First-principles data

Calculations on AgC12N2H8Cl (space group C2) with r²SCAN+rVV10 yield an electron DOS effective mass of 4.6 mₑ, a 300 K effective density of conduction-band states NC of 2.5e+20 cm^-3, an energy separation between the two lowest conduction bands of 0.14 eV, a hole effective mass mh* of 2.1 mₑ, a mdh* of 3.4 mₑ and an effective valence band density of states (300 K) of 1.5e+20 cm^-3.